According to PBEsol, $\mathrm{Ge_{W}}$ in tetragonal barium tungstate (25% Ge) has a total magnetic moment per cell of 2 μ_B and a largest atomic spin magnetic moment of 0.423 μ_B.
At the TASK level, neutral $\mathrm{H_{i}}$ in SrMnTeO$_6$ [P312] (27-atom cell) shows a total magnetic moment per cell of 10 μ_B and a largest atomic spin magnetic moment of 3.451 μ_B.
At the HSE03 level, a neutral Te-on-Ti antisite in Ti4SnTe8 [I-4m2] (26-atom cell) shows a total magnetic moment per cell of 3.405 μ_B and a largest atomic spin magnetic moment of 0.933 μ_B.
According to WC, N substituting for O in Ba2ScBiO6 [R-3] (1 in 18) has a total magnetic moment per cell of 1 μ_B and a largest atomic spin magnetic moment of 0.800 μ_B.
According to PBEsol, $\mathrm{Zn_{Pt}}$ (7-fold site) in Nb$_4$Pt$_5$Sn$_5$ [P1] (1 in 10) (remark: doubtful: the moment doesn't fit the electron count, so bands are partly filled on this k-mesh) has a total magnetic moment per cell of 0.744 μ_B and a largest atomic spin magnetic moment of 0.169 μ_B.
According to r²SCAN+D3(BJ), a neutral P-on-S antisite in a sheet of YZnPS (32-atom cell) has a total magnetic moment per cell of 1 μ_B.
According to PBEsol, neutral $\mathrm{v_{Rb}}$ (site 2 of 2) in rubidium oxide [R-3m] (24-atom cell) has a total magnetic moment per cell of 1 μ_B and a largest atomic spin magnetic moment of 0.226 μ_B.
According to r²SCAN+D4, neutral $\mathrm{H_{i}}$ in CdZn$_4$SSe$_4$ [I-4m2] (30-atom cell) has a total magnetic moment per cell of 0.969 μ_B and a largest atomic spin magnetic moment of 0.118 μ_B.
At the AM05 level, Y substituting for V in LuVO4 [C2/c] (1 in 4) shows a total magnetic moment per cell of 2 μ_B and a largest atomic spin magnetic moment of 0.480 μ_B.
According to r²SCAN+rVV10, $\mathrm{Cd_{Fe}}$ in Rb$_3$FeO$_3$ [C2/m] (1 in 4) has a total magnetic moment per cell of 4 μ_B and a largest atomic spin magnetic moment of 3.689 μ_B.
At the HSE06 level, Ge substituting for B in SrB2PtO6 [R-3] (12.5% Ge) shows a total magnetic moment per cell of 1 μ_B and a largest atomic spin magnetic moment of 0.645 μ_B.
According to PBEsol, $\mathrm{Cl_{O}}$ (site 3 of 3) in NaFeSe$_2$O$_8$ [C2/m] (1 in 24) has a total magnetic moment per cell of 14 μ_B and a largest atomic spin magnetic moment of 3.747 μ_B.
According to r2SCAN, neutral $\mathrm{H_{i}}$ in Cs$_3$SO$_4$F [P-43m] (36-atom cell) has a total magnetic moment per cell of 1 μ_B.
According to HISS, $\mathrm{O_{F}}$ in MgVF$_6$ [R-3] (1 in 24) (remark: doubtful: the cell isn't fully relaxed) has a total magnetic moment per cell of 3 μ_B and a largest atomic spin magnetic moment of 0.830 μ_B.
According to PBEsol, $\mathrm{Si_{B}}$ in Eu$_3$B$_2$O$_6$ [R-3c] (1 in 8) has a total magnetic moment per cell of 83 μ_B and a largest atomic spin magnetic moment of 6.681 μ_B.
According to v2-sregTM, Fe substituting for Ga in Nb2GaC MAX phase [P63/mmc] (12.5% Fe) (remark: doubtful) has a total magnetic moment per cell of 2.573 μ_B.
At the PBEsol level, $\mathrm{S_{Cl}}$ in CaYO$_2$Cl [C2/m] (1 in 6) shows a total magnetic moment per cell of 1 μ_B and a largest atomic spin magnetic moment of 0.519 μ_B.
At the optB88-vdW level, $\mathrm{Hg_{Ag}}$ in RaAgSF [P4/nmm] (1 in 8) (remark: doubtful: the moment doesn't fit the electron count, so bands are partly filled on this k-mesh) shows a total magnetic moment per cell of 0.778 μ_B and a largest atomic spin magnetic moment of 0.158 μ_B.
At the PBEsol level, $\mathrm{Br_{Cl}}$ in GdWO$_4$Cl [C2/m] (1 in 4) shows a total magnetic moment per cell of 28 μ_B and a largest atomic spin magnetic moment of 6.875 μ_B.
At the r2SCAN level, neutral $\mathrm{v_{Cd}}$ (site 1 of 2) in MgCd$_2$Zn$_4$S$_7$ [Cm] (28-atom cell) (remark: doubtful: the moment doesn't fit the electron count, so bands are partly filled on this k-mesh) shows a total magnetic moment per cell of 1.884 μ_B and a largest atomic spin magnetic moment of 0.334 μ_B.
According to PBEsol, $\mathrm{Co_{Sn}}$ in pyrite-type tin dioxide (1 in 8) has a total magnetic moment per cell of 1 μ_B and a largest atomic spin magnetic moment of 0.711 μ_B.
At the PBEsol level, Ge substituting for B in Ca3BPO3 [P63/mmc] (1 in 6) shows a total magnetic moment per cell of 1 μ_B and a largest atomic spin magnetic moment of 0.119 μ_B.
At the LDA level, Mo substituting for Ti in cubic SrTiO3 [Pm-3m] (1 in 8) (remark: doubtful: the moment doesn't fit the electron count, so bands are partly filled on this k-mesh) shows a total magnetic moment per cell of 1.33 μ_B and a largest atomic spin magnetic moment of 0.598 μ_B.
At the PBEsol level, $\mathrm{Cu_{V}}$ in magnesium orthovanadate [Cmce] (1 in 4) shows a total magnetic moment per cell of 4 μ_B and a largest atomic spin magnetic moment of 1.056 μ_B.